## Ru_Cu at the Al-terminated θ-CuAl2(001)/N-terminated WC-type TaN(0001) coincidence interface, substituting on the most compressed Cu site, one solute atom per 1.08 nm², matched at 3:15 surface cells, rotated by 15°, TaN strained by 0.1% and -3.7%
r²SCAN results
remark: not checked against measurements; an idealized interface, with no sites tried inside the TaN
solute binding energy relative to a substitutional site in bulk CuAl2, negative if bound: 0.17 eV